DFT results

Formula & Case & Method & Atoms-in-molecules (AIM) Bader charge of Mg [e] & Total Bader charge on the ligands [e] & Distance the Mg atom is displaced outwards [Å] & Shortest Mg–surface bond length [Å] & Number of bonds anchoring the magnesium atom to the surface that remain \\
\hline
MgCl2(10-14) & top Mg atom (originally bonded to 5 Cl) carrying 2 SCH3 (the surface has 2 Cl fewer), 1.56 nm² cell & r²SCAN+rVV10 & 1.72 & -1.66 & 0.05 & 2.41 & 3 \\